Relaxed structures from a DFT study of Al at the coincidence interface of Cu(111) with W(110)

They can include metastable forms and reference structures, such as a clean host or a free molecule. Learned potentials proposed many of the starting structures, and made any amorphous part.

A periodic cell (AlCu119W64), relaxed in r2SCAN with the first 36 atoms held:
184
Lattice="0 8.7579 0 -12.641 0 0 0 0.7303 21.6054" pbc="T T T"
W -0.008 2.207 18.65
W -1.585 4.397 18.65
W -0.008 6.586 18.65
W -1.585 8.776 18.65
W -6.326 2.131 18.687
W -9.49 2.154 18.694
W -3.163 2.186 18.675
W -7.908 4.32 18.687
W -4.744 4.343 18.694
W -11.07 4.376 18.675
W -9.49 6.533 18.694
W -6.326 6.51 18.687
W -3.163 6.565 18.675
W -7.908 8.699 18.687
W -4.744 8.722 18.694
W -11.07 8.755 18.675
Cu -0.149 0.766 20.852
Cu -2.719 0.875 20.915
Cu -7.755 1.314 20.92
Cu -1.443 2.955 20.852
Cu -11.514 3.065 20.915
Cu -6.479 3.503 20.92
Cu -0.149 5.145 20.852
Cu -2.719 5.254 20.915
Cu -7.755 5.693 20.92
Cu -1.443 7.334 20.852
Cu -11.514 7.444 20.915
Cu -6.479 7.882 20.92
Cu -10.264 1.044 20.977
Cu -5.219 1.21 20.967
Cu -3.969 3.233 20.977
Cu -9.015 3.4 20.967
Cu -10.264 5.423 20.977
Cu -5.219 5.589 20.967
Cu -3.969 7.612 20.977
Cu -9.015 7.779 20.967
Cu -0.154 1.712 1.347
Cu -1.427 3.901 1.346
Cu -0.154 6.091 1.346
Cu -1.427 8.281 1.345
Cu -2.701 1.743 1.38
Cu -10.24 1.805 1.42
Cu -7.729 1.89 1.434
Cu -5.241 1.859 1.442
Cu -11.52 3.934 1.38
Cu -3.978 3.993 1.418
Cu -8.978 4.051 1.439
Cu -6.489 4.079 1.431
Cu -2.7 6.123 1.378
Cu -10.242 6.185 1.417
Cu -5.241 6.239 1.44
Cu -7.73 6.27 1.433
Cu -11.519 8.314 1.38
Cu -8.977 8.43 1.44
Cu -3.978 8.372 1.419
Cu -6.488 8.457 1.435
Cu -1.413 1.039 3.414
Cu -11.525 1.055 3.433
Cu -2.681 3.243 3.436
Cu -0.151 3.229 3.414
Cu -11.526 5.433 3.432
Cu -1.414 5.418 3.412
Cu -2.679 7.622 3.435
Cu -0.151 7.608 3.41
Cu -8.988 1.099 3.501
Cu -6.475 1.107 3.514
Cu -3.951 1.076 3.473
Cu -10.256 3.268 3.469
Cu -7.731 3.299 3.51
Cu -5.217 3.289 3.5
Cu -8.992 5.479 3.496
Cu -6.476 5.488 3.509
Cu -3.948 5.457 3.469
Cu -10.256 7.647 3.468
Cu -7.731 7.676 3.514
Cu -5.215 7.666 3.503
Cu -10.264 0.339 5.529
Cu -2.655 0.319 5.499
Cu -0.143 0.309 5.484
Cu -11.527 2.508 5.498
Cu -3.92 2.527 5.528
Cu -1.398 2.497 5.486
Cu -10.265 4.719 5.526
Cu -2.654 4.699 5.497
Cu -0.144 4.686 5.484
Cu -11.53 6.887 5.495
Cu -3.918 6.911 5.527
Cu -1.394 6.878 5.481
Cu -7.725 0.37 5.584
Cu -5.192 0.359 5.566
Cu -8.997 2.548 5.561
Cu -6.461 2.556 5.577
Cu -5.187 4.745 5.555
Cu -7.731 4.756 5.573
Cu -8.998 6.931 5.561
Cu -6.461 6.944 5.58
Cu -2.625 1.749 7.563
Cu -0.143 1.712 7.569
Cu -10.284 1.795 7.583
Cu -5.165 1.854 7.625
Cu -11.542 3.931 7.561
Cu -1.379 3.907 7.565
Cu -9.011 4.046 7.618
Cu -3.884 3.996 7.586
Cu -2.625 6.131 7.557
Cu -0.142 6.094 7.567
Cu -10.282 6.176 7.577
Cu -7.732 6.287 7.647
Cu -5.166 6.261 7.619
Cu -11.54 8.309 7.563
Cu -1.381 8.285 7.566
Cu -9.008 8.427 7.615
Cu -3.888 8.379 7.584
Cu -7.734 1.879 7.65
Al -6.451 4.082 7.669
Cu -6.451 8.466 7.652
Cu -3.904 1.119 9.639
Cu -2.651 3.136 9.641
Cu -10.255 3.272 9.633
Cu -11.498 5.302 9.645
Cu -3.901 5.504 9.632
Cu -2.657 7.521 9.639
Cu -10.249 7.655 9.629
Cu -1.396 0.837 9.691
Cu -11.5 0.921 9.65
Cu -9.003 1.254 9.69
Cu -0.121 3.017 9.693
Cu -5.142 3.477 9.717
Cu -1.398 5.217 9.687
Cu -9.005 5.637 9.686
Cu -0.121 7.396 9.696
Cu -7.728 7.941 9.746
Cu -5.159 7.855 9.693
Cu -6.436 1.389 9.759
Cu -7.741 3.562 9.768
Cu -6.434 5.765 9.758
W -4.741 2.149 11.942
W -11.055 2.185 11.915
W -1.578 2.207 11.922
W -9.474 4.344 11.931
W -12.636 4.398 11.92
W -3.162 4.373 11.913
W -4.741 6.53 11.93
W -11.055 6.565 11.912
W -1.578 6.585 11.92
W -9.474 8.721 11.929
W -12.636 8.777 11.925
W -3.159 8.75 11.916
W -7.895 2.131 11.961
W -6.318 4.323 11.964
W -7.896 6.512 11.954
W -6.318 8.7 11.955
W -6.321 2.148 14.189
W -9.483 2.161 14.178
W -3.161 2.175 14.167
W 0 2.19 14.161
W -7.903 4.339 14.188
W -4.74 4.35 14.179
W -11.061 4.368 14.166
W -1.582 4.378 14.16
W -9.482 6.541 14.176
W -6.321 6.528 14.187
W -3.162 6.554 14.165
W 0.001 6.568 14.16
W -11.06 8.746 14.166
W -7.903 8.717 14.187
W -4.74 8.726 14.178
W -1.581 8.756 14.161
W -7.904 2.149 16.448
W -11.062 2.178 16.43
W -4.742 2.161 16.444
W -1.583 2.189 16.421
W -6.322 4.339 16.449
W -9.484 4.351 16.442
W -3.163 4.367 16.432
W -0.001 4.379 16.421
W -7.904 6.528 16.448
W -4.742 6.541 16.444
W -11.062 6.557 16.43
W -1.583 6.569 16.421
W -9.483 8.73 16.442
W -6.322 8.718 16.448
W -3.163 8.746 16.431
W -0.001 8.758 16.42

A periodic cell (AlCu119W64), relaxed in r2SCAN with the first 36 atoms held:
184
Lattice="0 8.7579 0 -12.641 0 0 0 0.7303 21.6054" pbc="T T T"
W -0.008 2.207 18.65
W -1.585 4.397 18.65
W -0.008 6.586 18.65
W -1.585 8.776 18.65
W -6.326 2.131 18.687
W -9.49 2.154 18.694
W -3.163 2.186 18.675
W -7.908 4.32 18.687
W -4.744 4.343 18.694
W -11.07 4.376 18.675
W -9.49 6.533 18.694
W -6.326 6.51 18.687
W -3.163 6.565 18.675
W -7.908 8.699 18.687
W -4.744 8.722 18.694
W -11.07 8.755 18.675
Cu -0.149 0.766 20.852
Cu -2.719 0.875 20.915
Cu -7.755 1.314 20.92
Cu -1.443 2.955 20.852
Cu -11.514 3.065 20.915
Cu -6.479 3.503 20.92
Cu -0.149 5.145 20.852
Cu -2.719 5.254 20.915
Cu -7.755 5.693 20.92
Cu -1.443 7.334 20.852
Cu -11.514 7.444 20.915
Cu -6.479 7.882 20.92
Cu -10.264 1.044 20.977
Cu -5.219 1.21 20.967
Cu -3.969 3.233 20.977
Cu -9.015 3.4 20.967
Cu -10.264 5.423 20.977
Cu -5.219 5.589 20.967
Cu -3.969 7.612 20.977
Cu -9.015 7.779 20.967
Cu -0.152 1.707 1.347
Cu -1.424 3.896 1.345
Cu -0.151 6.087 1.345
Cu -1.424 8.275 1.345
Cu -2.699 1.739 1.378
Cu -10.239 1.803 1.419
Cu -7.727 1.889 1.436
Cu -5.239 1.855 1.44
Cu -11.518 3.931 1.38
Cu -8.976 4.049 1.44
Cu -3.977 3.989 1.415
Cu -6.488 4.077 1.433
Cu -2.698 6.118 1.377
Cu -10.239 6.182 1.418
Cu -5.24 6.236 1.44
Cu -7.729 6.269 1.433
Cu -11.517 8.31 1.379
Cu -8.975 8.429 1.44
Cu -3.976 8.367 1.419
Cu -6.487 8.456 1.435
Cu -11.522 1.05 3.434
Cu -1.411 1.029 3.414
Cu -2.677 3.234 3.431
Cu -0.148 3.222 3.413
Cu -11.521 5.428 3.431
Cu -1.407 5.41 3.409
Cu -2.675 7.611 3.434
Cu -0.146 7.602 3.412
Cu -8.986 1.098 3.501
Cu -6.47 1.105 3.516
Cu -3.946 1.065 3.468
Cu -10.253 3.263 3.47
Cu -7.728 3.297 3.514
Cu -5.213 3.283 3.495
Cu -3.946 5.448 3.464
Cu -8.988 5.476 3.5
Cu -6.476 5.486 3.509
Cu -10.252 7.644 3.466
Cu -7.727 7.677 3.515
Cu -5.213 7.66 3.503
Cu -10.255 0.334 5.527
Cu -2.651 0.303 5.498
Cu -0.135 0.298 5.486
Cu -11.521 2.499 5.5
Cu -3.921 2.511 5.517
Cu -1.389 2.483 5.483
Cu -10.256 4.711 5.527
Cu -5.198 4.738 5.547
Cu -2.645 4.689 5.488
Cu -0.133 4.679 5.484
Cu -11.516 6.88 5.496
Cu -3.918 6.899 5.525
Cu -1.385 6.867 5.482
Cu -5.189 0.35 5.564
Cu -7.721 0.37 5.584
Cu -8.988 2.546 5.564
Cu -6.46 2.558 5.581
Cu -7.725 4.752 5.581
Cu -8.989 6.927 5.561
Cu -6.459 6.939 5.582
Cu -2.617 1.732 7.563
Cu -0.127 1.702 7.574
Cu -10.268 1.783 7.581
Cu -5.179 1.842 7.622
Cu -7.724 1.882 7.648
Cu -11.521 3.92 7.564
Cu -1.359 3.895 7.569
Cu -8.995 4.036 7.614
Al -3.893 3.989 7.586
Cu -6.457 4.075 7.65
Cu -2.612 6.133 7.558
Cu -0.125 6.084 7.567
Cu -10.266 6.165 7.58
Cu -5.174 6.245 7.622
Cu -7.72 6.262 7.644
Cu -11.525 8.298 7.564
Cu -1.367 8.278 7.566
Cu -8.994 8.414 7.615
Cu -3.89 8.367 7.583
Cu -6.451 8.451 7.651
Cu -3.907 1.108 9.636
Cu -10.237 3.256 9.63
Cu -3.897 5.504 9.645
Cu -2.651 7.522 9.637
Cu -10.237 7.633 9.632
Cu -1.391 0.835 9.693
Cu -11.486 0.906 9.653
Cu -8.991 1.234 9.684
Cu -0.111 3.006 9.7
Cu -2.651 3.129 9.657
Cu -7.722 3.541 9.746
Cu -5.165 3.461 9.704
Cu -1.388 5.213 9.69
Cu -11.488 5.287 9.652
Cu -8.987 5.614 9.68
Cu -0.113 7.388 9.695
Cu -5.157 7.84 9.694
Cu -7.72 7.921 9.745
Cu -6.436 1.365 9.752
Cu -6.433 5.747 9.755
W -11.056 2.185 11.915
W -4.738 2.151 11.935
W -1.576 2.204 11.931
W -9.476 4.342 11.927
W -3.161 4.372 11.921
W 0.001 4.397 11.925
W -4.745 6.532 11.94
W -11.058 6.563 11.915
W -1.581 6.585 11.92
W -9.476 8.722 11.93
W -12.638 8.774 11.924
W -3.16 8.75 11.915
W -7.897 2.131 11.955
W -6.32 4.322 11.961
W -7.898 6.511 11.955
W -6.319 8.7 11.957
W -6.322 2.148 14.187
W -9.484 2.162 14.177
W -3.162 2.175 14.169
W 0 2.188 14.163
W -7.904 4.339 14.187
W -4.742 4.349 14.18
W -11.062 4.367 14.166
W -1.582 4.378 14.164
W -9.483 6.54 14.177
W -6.323 6.529 14.189
W -3.163 6.555 14.167
W -0.001 6.568 14.162
W -11.061 8.746 14.166
W -7.904 8.718 14.187
W -4.742 8.729 14.178
W -1.583 8.755 14.162
W -7.905 2.15 16.448
W -11.062 2.177 16.431
W -4.743 2.162 16.444
W -1.583 2.189 16.422
W -6.323 4.339 16.449
W -9.485 4.351 16.442
W -3.164 4.367 16.432
W -0.001 4.379 16.422
W -7.905 6.529 16.448
W -4.743 6.541 16.444
W -11.062 6.557 16.43
W -1.584 6.569 16.422
W -9.484 8.73 16.442
W -6.323 8.718 16.448
W -3.164 8.747 16.432
W -0.001 8.758 16.421

A slab (AlCu119W64), relaxed in r2SCAN with the first 36 atoms held:
184
Lattice="0 8.7579 0 -12.641 0 0 0 0 32.29" pbc="T T F"
W -1.585 0.018 13.183
W -6.325 2.131 13.22
W -9.49 2.154 13.227
W -3.163 2.186 13.208
W -0.008 2.207 13.183
W -7.908 4.32 13.22
W -4.744 4.343 13.227
W -11.07 4.376 13.208
W -1.585 4.397 13.183
W -9.49 6.533 13.227
W -6.325 6.51 13.22
W -3.163 6.565 13.208
W -0.008 6.586 13.183
W -7.908 8.699 13.22
W -4.744 8.722 13.227
W -11.07 8.755 13.208
Cu -0.149 0.766 15.385
Cu -2.719 0.875 15.448
Cu -1.443 2.955 15.385
Cu -11.514 3.065 15.448
Cu -0.149 5.145 15.385
Cu -2.719 5.254 15.448
Cu -1.443 7.334 15.385
Cu -11.514 7.444 15.448
Cu -10.264 1.044 15.509
Cu -5.218 1.21 15.499
Cu -7.754 1.314 15.452
Cu -3.969 3.233 15.509
Cu -9.015 3.4 15.499
Cu -6.479 3.503 15.452
Cu -10.264 5.423 15.509
Cu -5.218 5.589 15.499
Cu -7.754 5.693 15.452
Cu -3.969 7.612 15.509
Cu -9.015 7.779 15.499
Cu -6.479 7.882 15.452
W -11.064 2.171 6.499
W -7.906 2.166 6.505
W -4.749 2.168 6.503
W -1.587 2.173 6.495
W -9.484 4.357 6.503
W -6.328 4.355 6.505
W -3.169 4.36 6.499
W -0.004 4.363 6.495
W -7.906 6.545 6.505
W -4.749 6.547 6.503
W -11.064 6.55 6.499
W -1.587 6.552 6.495
W -9.484 8.736 6.503
W -6.328 8.734 6.505
W -3.169 8.739 6.499
W -0.005 8.742 6.495
W -9.485 2.168 8.698
W -6.327 2.165 8.701
W -3.168 2.172 8.692
W -0.006 2.175 8.687
W -11.065 4.362 8.692
W -7.906 4.354 8.701
W -4.748 4.357 8.698
W -1.587 4.365 8.687
W -9.485 6.547 8.698
W -6.327 6.544 8.701
W -3.168 6.551 8.692
W -0.006 6.554 8.687
W -11.066 8.741 8.692
W -7.906 8.733 8.701
W -4.748 8.736 8.698
W -1.587 8.744 8.687
W -11.065 2.177 10.961
W -7.907 2.154 10.973
W -4.747 2.164 10.97
W -1.587 2.185 10.951
W -6.327 4.344 10.973
W -9.486 4.354 10.97
W -3.169 4.366 10.96
W -0.005 4.375 10.951
W -7.907 6.533 10.973
W -4.748 6.543 10.97
W -11.065 6.556 10.961
W -1.588 6.564 10.951
W -9.486 8.733 10.97
W -6.327 8.723 10.973
W -3.169 8.745 10.96
W -0.005 8.754 10.951
Cu -11.527 0.285 17.526
Cu -1.431 0.252 17.496
Cu -0.16 2.442 17.496
Cu -2.704 2.473 17.524
Cu -1.43 4.632 17.495
Cu -11.528 4.665 17.526
Cu -0.16 6.822 17.497
Cu -2.705 6.852 17.526
Cu -3.982 0.341 17.559
Cu -8.986 0.397 17.577
Cu -6.494 0.425 17.567
Cu -10.251 2.534 17.559
Cu -7.737 2.617 17.568
Cu -5.246 2.587 17.577
Cu -3.982 4.722 17.559
Cu -8.986 4.778 17.577
Cu -6.494 4.805 17.567
Cu -10.25 6.912 17.56
Cu -7.737 6.994 17.568
Cu -5.246 6.964 17.577
Cu -11.535 1.78 19.588
Cu -9.002 1.819 19.635
Cu -6.488 1.825 19.64
Cu -3.962 1.799 19.611
Cu -1.428 1.765 19.571
Cu -10.267 3.993 19.613
Cu -7.743 4.016 19.643
Cu -5.228 4.007 19.634
Cu -2.694 3.969 19.584
Cu -0.162 3.954 19.571
Cu -1.427 6.144 19.57
Cu -11.534 6.161 19.588
Cu -9 6.198 19.639
Cu -6.487 6.203 19.643
Cu -3.964 6.178 19.614
Cu -2.695 8.347 19.587
Cu -0.162 8.335 19.572
Cu -10.266 8.37 19.617
Cu -7.742 8.393 19.643
Cu -5.229 8.384 19.634
Cu -0.162 1.051 21.646
Cu -1.427 3.24 21.644
Cu -0.163 5.43 21.644
Cu -1.428 7.619 21.645
Cu -10.273 1.069 21.68
Cu -7.748 1.078 21.7
Cu -5.219 1.074 21.687
Cu -2.691 1.056 21.656
Cu -11.538 3.247 21.659
Cu -9.012 3.268 21.694
Cu -6.484 3.27 21.698
Cu -3.953 3.257 21.672
Cu -10.274 5.449 21.681
Cu -2.692 5.436 21.657
Cu -7.746 5.457 21.709
Cu -5.22 5.453 21.696
Cu -11.538 7.627 21.66
Cu -9.007 7.644 21.698
Cu -6.484 7.643 21.705
Cu -3.958 7.634 21.676
Cu -11.541 0.327 23.721
Cu -3.954 0.328 23.732
Cu -1.427 0.322 23.708
Cu -10.275 2.522 23.738
Cu -5.223 2.52 23.742
Cu -2.692 2.514 23.718
Cu -0.163 2.511 23.706
Cu -11.543 4.705 23.717
Cu -3.955 4.705 23.735
Cu -1.425 4.701 23.704
Cu -10.277 6.899 23.737
Cu -2.691 6.891 23.717
Cu -0.164 6.891 23.707
Cu -9.013 0.335 23.751
Cu -6.483 0.339 23.753
Cu -7.745 2.523 23.753
Cu -9.013 4.711 23.753
Cu -6.484 4.713 23.757
Cu -7.748 6.905 23.763
Cu -5.219 6.902 23.753
Cu -11.544 1.781 25.764
Cu -9.02 1.79 25.805
Cu -3.941 1.786 25.787
Cu -1.422 1.778 25.753
Cu -10.284 3.977 25.778
Cu -7.751 3.985 25.81
Cu -5.21 3.983 25.8
Cu -2.68 3.973 25.76
Cu -0.163 3.967 25.754
Cu -11.544 6.16 25.764
Cu -9.017 6.169 25.791
Cu -6.48 6.17 25.796
Cu -3.944 6.165 25.774
Cu -1.422 6.157 25.753
Cu -2.68 8.348 25.761
Cu -0.162 8.347 25.755
Cu -10.283 8.353 25.78
Cu -7.75 8.357 25.812
Cu -5.208 8.354 25.802
Al -6.479 1.79 25.937

A slab (AlCu119W64), relaxed in r2SCAN with the first 36 atoms held:
184
Lattice="0 8.7579 0 -12.641 0 0 0 0 32.29" pbc="T T F"
W -1.585 0.018 13.183
W -6.325 2.131 13.22
W -9.49 2.154 13.227
W -3.163 2.186 13.208
W -0.008 2.207 13.183
W -7.908 4.32 13.22
W -4.744 4.343 13.227
W -11.07 4.376 13.208
W -1.585 4.397 13.183
W -9.49 6.533 13.227
W -6.325 6.51 13.22
W -3.163 6.565 13.208
W -0.008 6.586 13.183
W -7.908 8.699 13.22
W -4.744 8.722 13.227
W -11.07 8.755 13.208
Cu -0.149 0.766 15.385
Cu -2.719 0.875 15.448
Cu -1.443 2.955 15.385
Cu -11.514 3.065 15.448
Cu -0.149 5.145 15.385
Cu -2.719 5.254 15.448
Cu -1.443 7.334 15.385
Cu -11.514 7.444 15.448
Cu -10.264 1.044 15.509
Cu -5.218 1.21 15.499
Cu -7.754 1.314 15.452
Cu -3.969 3.233 15.509
Cu -9.015 3.4 15.499
Cu -6.479 3.503 15.452
Cu -10.264 5.423 15.509
Cu -5.218 5.589 15.499
Cu -7.754 5.693 15.452
Cu -3.969 7.612 15.509
Cu -9.015 7.779 15.499
Cu -6.479 7.882 15.452
W -11.064 2.17 6.499
W -7.906 2.164 6.505
W -4.749 2.167 6.503
W -1.587 2.172 6.495
W -9.484 4.356 6.503
W -6.328 4.354 6.505
W -3.168 4.359 6.499
W -0.004 4.361 6.495
W -11.063 6.548 6.499
W -7.905 6.543 6.505
W -4.748 6.545 6.503
W -1.587 6.551 6.495
W -9.484 8.735 6.503
W -6.327 8.732 6.505
W -3.168 8.738 6.499
W -0.004 8.74 6.495
W -9.485 2.167 8.698
W -6.327 2.164 8.7
W -3.168 2.171 8.692
W -0.005 2.174 8.687
W -11.065 4.361 8.692
W -7.906 4.353 8.701
W -4.748 4.356 8.698
W -1.587 4.364 8.687
W -9.485 6.546 8.698
W -6.327 6.543 8.7
W -3.168 6.55 8.692
W -0.005 6.553 8.687
W -11.065 8.739 8.692
W -7.906 8.732 8.701
W -4.748 8.735 8.698
W -1.587 8.742 8.687
W -11.065 2.176 10.961
W -7.907 2.154 10.973
W -4.747 2.164 10.97
W -1.587 2.185 10.951
W -6.327 4.343 10.973
W -9.486 4.353 10.97
W -3.168 4.365 10.96
W -0.004 4.374 10.951
W -7.907 6.533 10.973
W -4.748 6.542 10.97
W -11.065 6.555 10.96
W -1.587 6.564 10.951
W -9.486 8.732 10.97
W -6.327 8.722 10.973
W -3.168 8.744 10.96
W -0.004 8.753 10.951
Cu -11.528 0.283 17.525
Cu -1.431 0.251 17.495
Cu -0.16 2.44 17.492
Cu -2.705 2.473 17.525
Cu -1.431 4.63 17.494
Cu -11.527 4.663 17.524
Cu -0.16 6.819 17.494
Cu -2.704 6.852 17.525
Cu -3.981 0.342 17.561
Cu -8.987 0.397 17.579
Cu -6.494 0.427 17.57
Cu -10.25 2.532 17.559
Cu -7.737 2.616 17.569
Cu -5.246 2.587 17.578
Cu -3.983 4.722 17.559
Cu -8.985 4.778 17.576
Cu -6.494 4.806 17.569
Cu -10.25 6.912 17.56
Cu -7.737 6.996 17.569
Cu -5.246 6.966 17.578
Cu -11.535 1.777 19.585
Cu -9.002 1.819 19.638
Cu -6.487 1.827 19.646
Cu -3.962 1.8 19.615
Cu -1.426 1.761 19.568
Cu -10.263 3.991 19.611
Cu -7.741 4.017 19.643
Cu -5.229 4.009 19.635
Cu -2.697 3.967 19.582
Cu -0.161 3.95 19.567
Cu -1.427 6.138 19.569
Cu -11.534 6.154 19.586
Cu -9 6.199 19.637
Cu -6.487 6.207 19.644
Cu -3.963 6.179 19.613
Cu -2.693 8.345 19.588
Cu -0.162 8.326 19.569
Cu -10.268 8.367 19.617
Cu -7.742 8.396 19.646
Cu -5.227 8.387 19.638
Cu -0.162 1.038 21.64
Cu -1.434 3.24 21.637
Cu -0.162 5.428 21.644
Cu -1.428 7.609 21.646
Cu -10.271 1.065 21.68
Cu -7.747 1.08 21.711
Cu -5.22 1.076 21.698
Cu -2.695 1.052 21.656
Cu -11.532 3.247 21.652
Cu -9.004 3.269 21.696
Cu -6.484 3.268 21.707
Cu -3.961 3.259 21.674
Cu -10.27 5.447 21.678
Cu -2.696 5.436 21.655
Cu -7.744 5.46 21.706
Cu -5.223 5.457 21.694
Cu -11.538 7.617 21.66
Cu -9.009 7.645 21.701
Cu -3.957 7.635 21.678
Cu -6.484 7.65 21.707
Cu -11.536 0.314 23.725
Cu -3.962 0.328 23.739
Cu -1.435 0.309 23.712
Cu -10.265 2.521 23.74
Cu -2.705 2.514 23.721
Al -0.166 2.511 23.728
Cu -11.536 4.716 23.723
Cu -3.961 4.708 23.734
Cu -1.435 4.712 23.71
Cu -10.273 6.899 23.739
Cu -2.697 6.892 23.72
Cu -0.165 6.891 23.713
Cu -9.01 0.334 23.758
Cu -6.486 0.334 23.763
Cu -7.745 2.526 23.763
Cu -5.225 2.523 23.752
Cu -9.009 4.715 23.753
Cu -6.485 4.716 23.76
Cu -7.748 6.905 23.762
Cu -5.222 6.901 23.752
Cu -11.539 1.782 25.799
Cu -9.011 1.788 25.797
Cu -6.482 1.789 25.802
Cu -3.956 1.783 25.78
Cu -1.431 1.779 25.789
Cu -10.281 3.978 25.786
Cu -7.749 3.98 25.801
Cu -5.215 3.977 25.79
Cu -2.687 3.973 25.768
Cu -0.165 3.979 25.79
Cu -11.543 6.171 25.771
Cu -9.015 6.168 25.795
Cu -6.481 6.167 25.8
Cu -3.95 6.163 25.778
Cu -1.426 6.168 25.761
Cu -2.693 8.349 25.769
Cu -10.275 8.354 25.787
Cu -7.747 8.357 25.805
Cu -5.216 8.355 25.796
Cu -0.165 8.354 25.768

A slab (AlCu120W64), relaxed in r2SCAN with the first 36 atoms held:
185
Lattice="0 8.7579 0 -12.641 0 0 0 0 32.29" pbc="T T F"
W -1.585 0.018 13.183
W -6.325 2.131 13.22
W -9.49 2.154 13.227
W -3.163 2.186 13.208
W -0.008 2.207 13.183
W -7.908 4.32 13.22
W -4.744 4.343 13.227
W -11.07 4.376 13.208
W -1.585 4.397 13.183
W -9.49 6.533 13.227
W -6.325 6.51 13.22
W -3.163 6.565 13.208
W -0.008 6.586 13.183
W -7.908 8.699 13.22
W -4.744 8.722 13.227
W -11.07 8.755 13.208
Cu -0.149 0.766 15.385
Cu -2.719 0.875 15.448
Cu -1.443 2.955 15.385
Cu -11.514 3.065 15.448
Cu -0.149 5.145 15.385
Cu -2.719 5.254 15.448
Cu -1.443 7.334 15.385
Cu -11.514 7.444 15.448
Cu -10.264 1.044 15.509
Cu -5.218 1.21 15.499
Cu -7.754 1.314 15.452
Cu -3.969 3.233 15.509
Cu -9.015 3.4 15.499
Cu -6.479 3.503 15.452
Cu -10.264 5.423 15.509
Cu -5.218 5.589 15.499
Cu -7.754 5.693 15.452
Cu -3.969 7.612 15.509
Cu -9.015 7.779 15.499
Cu -6.479 7.882 15.452
Al -0.005 2.17 4.533
W -0.007 0.008 6.42
W -0.006 4.339 6.42
W -10.998 2.174 6.496
W -7.901 2.166 6.519
W -4.756 2.17 6.517
W -1.656 2.173 6.492
W -9.477 4.377 6.502
W -6.33 4.362 6.506
W -3.179 4.379 6.498
W -7.906 6.545 6.508
W -4.751 6.549 6.506
W -11.078 6.551 6.495
W -1.576 6.552 6.491
W -9.478 8.72 6.502
W -6.328 8.729 6.506
W -3.178 8.722 6.497
W -9.479 2.168 8.71
W -6.328 2.166 8.703
W -3.175 2.173 8.704
W -0.006 2.176 8.68
W -11.065 4.366 8.689
W -7.905 4.358 8.705
W -4.751 4.361 8.702
W -1.59 4.37 8.683
W -9.489 6.547 8.703
W -6.328 6.544 8.706
W -3.166 6.552 8.697
W -0.006 6.555 8.672
W -11.064 8.737 8.688
W -7.905 8.731 8.704
W -4.75 8.734 8.703
W -1.589 8.74 8.683
W -1.586 2.186 10.949
W -0.005 4.377 10.945
W -0.005 8.753 10.945
W -11.067 2.177 10.959
W -7.909 2.154 10.977
W -4.746 2.164 10.974
W -6.327 4.345 10.976
W -9.49 4.354 10.97
W -3.165 4.366 10.96
W -7.909 6.534 10.974
W -4.746 6.543 10.971
W -11.066 6.556 10.96
W -1.587 6.565 10.951
W -9.49 8.733 10.97
W -6.327 8.722 10.977
W -3.165 8.745 10.96
Cu -11.528 0.284 17.525
Cu -1.431 0.251 17.494
Cu -0.16 2.441 17.494
Cu -2.704 2.472 17.525
Cu -1.431 4.63 17.494
Cu -11.527 4.663 17.525
Cu -0.16 6.82 17.494
Cu -2.705 6.851 17.525
Cu -3.982 0.341 17.56
Cu -8.986 0.397 17.577
Cu -6.494 0.425 17.569
Cu -10.25 2.532 17.56
Cu -7.737 2.615 17.568
Cu -5.245 2.585 17.577
Cu -3.982 4.72 17.56
Cu -8.986 4.776 17.577
Cu -6.494 4.804 17.569
Cu -10.25 6.911 17.56
Cu -7.737 6.994 17.568
Cu -5.245 6.964 17.577
Cu -11.535 1.78 19.586
Cu -9.001 1.819 19.637
Cu -6.488 1.826 19.643
Cu -3.963 1.799 19.613
Cu -1.427 1.764 19.569
Cu -10.267 3.991 19.615
Cu -7.742 4.016 19.644
Cu -5.229 4.007 19.636
Cu -2.695 3.968 19.585
Cu -0.162 3.954 19.57
Cu -1.427 6.143 19.569
Cu -11.535 6.159 19.586
Cu -9.001 6.198 19.637
Cu -6.488 6.205 19.643
Cu -3.963 6.178 19.613
Cu -2.695 8.347 19.585
Cu -0.162 8.333 19.57
Cu -10.267 8.37 19.615
Cu -7.742 8.395 19.644
Cu -5.229 8.386 19.636
Cu -0.163 1.05 21.644
Cu -1.426 3.239 21.642
Cu -0.163 5.429 21.644
Cu -1.427 7.618 21.642
Cu -10.275 1.069 21.678
Cu -7.747 1.08 21.706
Cu -5.22 1.076 21.693
Cu -2.69 1.056 21.654
Cu -11.54 3.247 21.657
Cu -9.011 3.267 21.696
Cu -6.484 3.269 21.705
Cu -3.955 3.256 21.674
Cu -10.275 5.448 21.678
Cu -2.69 5.435 21.654
Cu -7.747 5.459 21.706
Cu -5.22 5.455 21.693
Cu -11.54 7.626 21.657
Cu -9.011 7.646 21.696
Cu -6.484 7.648 21.705
Cu -3.955 7.635 21.674
Cu -11.54 0.322 23.718
Cu -3.952 0.327 23.732
Cu -1.424 0.317 23.705
Cu -10.276 2.518 23.735
Cu -5.216 2.522 23.748
Cu -2.688 2.511 23.715
Cu -0.162 2.507 23.706
Cu -11.54 4.701 23.718
Cu -3.952 4.706 23.732
Cu -1.424 4.697 23.705
Cu -10.276 6.897 23.735
Cu -5.217 6.901 23.748
Cu -2.688 6.89 23.715
Cu -0.162 6.886 23.706
Cu -9.012 0.334 23.75
Cu -6.482 0.335 23.757
Cu -7.747 2.525 23.758
Cu -9.012 4.713 23.75
Cu -6.482 4.714 23.758
Cu -7.747 6.904 23.758
Cu -11.54 1.78 25.763
Cu -9.012 1.789 25.79
Cu -6.477 1.791 25.795
Cu -3.945 1.784 25.773
Cu -1.421 1.777 25.752
Cu -10.277 3.974 25.777
Cu -7.745 3.98 25.796
Cu -5.21 3.978 25.787
Cu -2.682 3.969 25.76
Cu -0.16 3.967 25.753
Cu -11.54 6.159 25.763
Cu -9.012 6.168 25.79
Cu -6.477 6.17 25.795
Cu -3.945 6.163 25.773
Cu -1.421 6.156 25.752
Cu -2.682 8.348 25.76
Cu -0.16 8.346 25.754
Cu -10.277 8.353 25.778
Cu -7.745 8.359 25.796
Cu -5.21 8.357 25.787
